First-principles data

| Crystal | Symmetry | System | Functional | Mean atomic volume [Å3/atom] |
|---|---|---|---|---|
| hexagonal lutetium(III) fluoride | P6_3/mmc | - | SevenNet-0 (machine-learned potential) | 11.0 |
| Al3SbAs2 | P-3m1 | P3m1 order with 17% unlike pairs | TM | 19.4 |